DFT results

CHF₃ on the 2×1 Si(100) surface, each dimer half OH- and half H-terminated, with the OH ends all on one side of the row, coverage 0.85 per nm², intact / r2SCAN+rVV10 (remark: not checked against measurements) / adsorption energy (negative if bound): -0.33 eV
Rh(211) with adsorbed cyclo-CH₂CH₂CH₂CH₂CH₂CH₂CH₂CH₂ / detailed balance with unit sticking on optB88-vdW//rev-vdW-DF2 (remark: the same calculation in rev-vdW-DF2 missed its lab check on binding energies) / log10 of the desorption rate constant in s⁻¹ (200 °C): 4.9 / log10 of the desorption rate constant in s⁻¹ (300 °C): 7.0 / log10 of the desorption rate constant in s⁻¹ (400 °C): 8.3
a 4-atom Ir cluster on α-cristobalite SiO2(101) with 4.9 single silanols per nm², unreacted with the surface / rev-vdW-DF2 (remark: the same calculation in r2SCAN+rVV10 missed its lab check; may include a change of the surface itself; rests on an intact structure that is metastable against reacting with the surface; the flat form isn't level) / energy of the heaped or upright form less the flat-lying form: -0.23 eV
isolated Sn adatom on an unsupported SnO monolayer / HSE06 (remark: not checked against measurements) / formation energy when neutral (from α-Sn): 1.77 eV / formation energy when neutral (Sn-rich): 1.77 eV / formation energy when neutral (O-rich): 4.12 eV
the gas-phase ligand exchange Ir(acac)(CO)2 + Al(CH3)3 → Ir(CH3)(CO)2 + Al(acac)(CH3)2, acac: acetylacetonate / ωB97X-D3(BJ) / Ir-O distance (reacting bond in the first reactant): 2.04 Å / Ir-O Mayer bond order (reacting bond in the first reactant): 0.94 / Hirshfeld charge on the Ir in the first reactant: 0.09 e / Al-C distance (reacting bond in the second reactant): 1.96 Å / Al-C Mayer bond order (reacting bond in the second reactant): 1.05 / Hirshfeld charge on the Al in the second reactant: 0.59 e
an isolated pair of neutral Rh and Sb atoms, lowest electronic state found, relative to the separate atoms / scalar-relativistic Hartree-Fock (remark: not checked against measurements) / interaction energy (0.35 Å apart): 8802.9 eV / interaction energy (0.4 Å apart): 6070.9 eV / interaction energy (0.45 Å apart): 4386.4 eV / interaction energy (0.5 Å apart): 3266.9 eV / interaction energy (0.6 Å apart): 1870.5 eV / interaction energy (0.7 Å apart): 1075.0 eV
amorphous InGaZnO4 of low density (4.75 g/cm³), O atom (neighbours Ga at 1.76 Å (which has 4 O), Zn at 1.96 Å (3 O), Zn at 1.97 Å (3 O); 2.61 Å from the defect) at an O vacancy holding two H (charge 0; as two H on metals; the missing O was bonded to 1 In and 3 Zn; nearest metals Zn at 1.9 Å, In at 2.0 Å, Zn at 2.1 Å, Zn at 2.9 Å and Zn at 3.1 Å) / r²SCAN (remark: not checked against measurements; a learned potential made the glass; with the core hole its sign may differ) / initial-state O 1s binding-energy shift (relative to its element's mean in the defect-free film): -0.61 eV / initial-state O 1s binding-energy shift (relative to the same atom without the defect): -0.48 eV
reaction AlH(acac)* → Al(acac)* + H* on Al/Rh-terminated RhAl(110), acac: acetylacetonate / harmonic transition-state theory on rev-vdW-DF2 (remark: this method missed its lab check on barriers; an earlier saddle may be higher) / log10 of the forward rate constant in s⁻¹ (200 °C): 13.0 / log10 of the forward rate constant in s⁻¹ (300 °C): 13.1 / log10 of the forward rate constant in s⁻¹ (400 °C): 13.1 / log10 of the backward rate constant in s⁻¹ (300 °C, per site at unit coverages): 12.5
third intermediate in the aqueous cleavage of the Si-O bond of Si(OH)2F-OSiH3 (a cluster model of SiO2) by water (helped by H3PO4), 3 further explicit waters, etchant at 1 mol/L, associative path; at this point: adduct / ωB97M-V/SMD//B3LYP-D4 (remark: a structure keeps a stray imaginary mode) / Si-O Wiberg bond order (bond to the leaving group): 0.36 / intrinsic atomic orbital charge on the central Si: 1.93 e / intrinsic atomic orbital charge on the leaving O: -0.84 e
W(001)/o-Hf₀.₅Zr₀.₅O₂/W(001) capacitor with an excess of 6.0 O/nm², W atom (bonded to 4 O at 1.95 to 2.09 Å and 3 W at 2.67 to 3.29 Å; bonded to the added O; in the electrode's outer plane that the polarization points away from) at interstitial O (in the electrode's outer plane that the polarization points away from) in a stack / LAK ΔSCF on r2SCAN geometries (remark: atoms' shifts narrowly missed their lab check; one small model of the interface; the stack has a lower, rebuilt form) / core-level W 4f binding-energy shift (relative to the same atom without the defect): 0.85 eV
a single Mo adatom on Ta(110) with Mo in a quarter of its top layer / PBEsol (remark: not checked against measurements; the added element's arrangement is assumed) / hopping diffusion barrier in the easiest direction: 1.123 eV
anatase TiO2 with 1 Sc for Ti and 1 Ta for Ti in 8 formula units, lowest arrangement found, stress-free / r2SCAN+rVV10 (remark: this method missed its lab check; these methods wrongly put other TiO2 phases below rutile) / energy relative to the rutile phase: -1.6 meV per formula unit